Task: estimate the r2SCAN+D3(BJ) result for the YLuO₃(112̄0) surface (No. 161) (slab thickness = 11.4 Å).
Answer: conduction band minimum below the vacuum level 2.03 eV

Task: estimate the SevenNet-0 (machine-learned potential) result for a neutral Br-site vacancy (VBr) in Ag₃BrI₂ (No. 8) (pure-element reservoirs, 30-atom supercell).
Answer: defect formation enthalpy ΔHf 2.46 eV

Task: estimate the r2SCAN+rVV10 result for a neutral Mg-site vacancy (VMg) (next to 12 Co and 4 Mg) in Mg₃NbCo₈ (No. 156) (pure-element reservoirs, 36-atom supercell) (remark: doubtful: it includes the strain energy of another functional's geometry).
Answer: defect formation enthalpy ΔHf 2.33 eV

Task: estimate the r2SCAN result for Nb substituting for Hf in HfZr3N2 (Cmmm) (1 in 4).
Answer: DOS within ~0.4 eV of EF 0.432 states/eV per atom

Task: estimate the HSE06 result for the V₂Pd₃(110) surface (No. 139) (slab thickness = 5.7 Å).
Answer: calculated band gap 0.00 eV

Task: estimate the LDA result for CaZnSi₂N₄ (No. 82) (remark: doubtful).
Answer: orientationally averaged effective hole mass (harmonic average) 2.946 mₑ

Task: estimate the PBEsol result for the SrAgZn₂In(100) surface (No. 44) (slab thickness = 8.7 Å).
Answer: WF 3.44 eV

Q: What does r2SCAN-L give for Zr₃AlC₂ MAX phase?
A: The DOS within ~0.4 eV of EF is 0.297 states/eV per atom.

Task: estimate the r2SCAN result for CoPtNi₂Al₄ (No. 99).
Answer: calculated band gap 0.00 eV

Task: estimate the r2SCAN result for a neutral B interstitial in La2Zn4Ga3Sn (P-4m2) (30-atom cell).
Answer: DOS within ~0.4 eV of EF 0.326 states/eV per atom

Q: What does PBEsol give for Pb substituting for Ge (PbGe) (next to 4 Ge) in Ge₃Si (No. 63) (sublattice concentration 1/24)?
A: The calculated E_LUMO − E_HOMO is 0.000 eV.

Q: What does HSE06 give for willemite (zinc silicate) (remark: doubtful: it includes the strain energy of another functional's geometry)?
A: The enthalpy of formation is -2.18 eV per atom.
In experiments on Zn2SiO4 (R-3), the formation enthalpy is -1636.7 kJ/mol (298 K).

Q: What does PBEsol give for TaFePt₂ (No. 139)?
A: The DOS within ~0.2 eV of EF is 0.620 states/eV per atom, the mean magnitude of the group velocity on the Fermi surface is 3.562 10⁵ m/s, the spin polarization near the Fermi level is -48.88 %, the Hill-averaged shear modulus GH is 131.3 GPa, the isotropic Young's modulus in the Voigt–Reuss–Hill (VRH) scheme is 337.9 GPa and the c11 is 356.1 GPa.

Task: estimate the r2SCAN result for the (100) surface of HfAg3 (P4/nmm) (6.4 Å film).
Answer: calculated band gap 0.00 eV

Task: estimate the r2SCAN+SOC result for SmTl (Pm-3m).
Answer: DOS within ~0.2 eV of EF 3.988 states/eV per atom, largest single-site spin moment (m_max) 5.395 μB and largest orbital moment magnitude on any atom 0.855 μB

Q: What does r2SCAN+D3(BJ) give for Sc₂Bi₃SbTe₉ (No. 8)?
A: The lattice parameter a is 20.92 Å, the b is 4.267 Å, the c-axis length is 14.38 Å and the cell angle beta (conventional cell) is 129.6 deg.

Task: estimate the WC result for the Au₃Cu₂In(010) surface (No. 65) (slab thickness = 19.4 Å).
Answer: WF 4.64 eV

Q: What does r2SCAN give for a neutral As-site vacancy (VAs) in SrPd₂SnAs (No. 129) (pure-element reservoirs, 30-atom supercell)?
A: The defect formation enthalpy ΔHf is 1.09 eV.

Q: What does rMS-RPBEl give for a neutral Sc-site vacancy (VSc) (12-fold site) in Sc₆IrSb₂ (No. 157) (supercell size: 27 atoms)?
A: The DOS within ~0.4 eV of EF is 0.901 states/eV per atom.

Task: estimate the HSE06 result for Sb substituting for As (SbAs) (4-fold site) in AlB₄P₃As₂ (No. 160) (sublattice concentration 1/14).
Answer: calculated widest band gap in the vicinity of the Fermi level 0.884 eV and calculated E_LUMO − E_HOMO 0.884 eV

Task: estimate the PBEsol result for CdHg4Te5 (I-4).
Answer: Hill-averaged shear modulus GH 14.00 GPa, isotropic Young's modulus in the Voigt–Reuss–Hill (VRH) scheme 37.80 GPa, c11 57.05 GPa, c12 32.07 GPa and c13 36.56 GPa
In experiments on Hg0.8Cd0.2Te (alloy, F-43m), the Young's modulus is 48.1 GPa (single crystal, (111) face, Bridgman-grown).

Q: What does HSE06+D3 give for a sheet of SrBi2O4 (R-3m) (2 layers)?
A: The calculated lowest direct bandgap is 3.892 eV and the orientationally averaged effective hole mass (harmonic average) is 0.745 mₑ.

Task: estimate the PBEsol+D3(BJ) result for the MgLa₂SiO₆(100) surface (No. 87) (slab thickness = 8.0 Å) (remark: doubtful: it includes the strain energy of another functional's geometry).
Answer: surface energy σ 1.94 J m-2

Q: What does SCAN+rVV10 give for the Rh₃Sn(111) surface (No. 221) (slab thickness = 6.8 Å)?
A: The WF is 4.68 eV.

Q: What does PBEsol give for BaPb4Te2S3 (Imm2) (remark: doubtful: the cell and its end members may not have kept one structure)?
A: The ΔE_mix vs. Immm BaPb₄Te₅ and Immm BaPb₄S₅ is 39.97 meV/atom.

Task: estimate the HSE06 result for a neutral Au-on-Zr antisite (AuZr) (14-fold site) in Zr₃AuC (No. 63) (supercell size: 30 atoms).
Answer: DOS within ~0.4 eV of EF 0.498 states/eV per atom

Q: What does r2SCAN+D3(BJ)+SOC give for a neutral Se-site vacancy (VSe) (site 2 of 4) in Mg₄CdZnSe₆ (No. 10) (pure-element reservoirs, 48-atom supercell) (remark: doubtful: it includes the strain energy of another functional's geometry)?
A: The defect formation enthalpy ΔHf is 2.93 eV.

Task: estimate the rVV10 result for an atomically thin sheet of PtV₂Se₆ (No. 12) (1L).
Answer: energy of cleavage 0.50 J m-2

Q: What does MACE-MPA-0 (machine-learned potential) give for a neutral Co-site vacancy (VCo) in ZrCo₃Ni₃Ge₆ (No. 157) (pure-element reservoirs, 39-atom supercell)?
A: The defect formation enthalpy ΔHf is 0.67 eV.

Q: What does LDA give for Pd substituting for Co in SrLaCoH6 (F-43m) (1 in 8)?
A: The DOS within ~0.4 eV of EF is 0.365 states/eV per atom, the spin polarization near the Fermi level is 0.73 %, the M_tot per cell is 1.097 μB and the largest single-site spin moment (m_max) is 0.413 μB.

Q: What does r2SCAN give for TiTa₃V₈ (No. 156)?
A: The DOS within ~0.4 eV of EF is 1.218 states/eV per atom.

Task: estimate the r2SCAN result for a neutral Mg vacancy (site 1 of 2) in Mg2Zn4S5Se (Cm) (36-atom cell).
Answer: average outward breathing displacement of the defect's nearest neighbours -0.058 Å and maximum host-atom displacement Δr_max 0.095 Å